Compound & Space group & Case & Theory & Work function φ [eV] \\
\hline
Ru$_{2}$VGe (ruthenium vanadium germanide) & Fm$\bar{3}$m, cubic & (110)-oriented surface & r2SCAN+rVV10 & 4.6 \\
Sc$_{3}$Fe$_{7}$B$_{2}$ (scandium iron boride) & R$\bar{3}$m, rhombohedral & (10$\bar{1}$4)-oriented surface & r²SCAN & 3.6 \\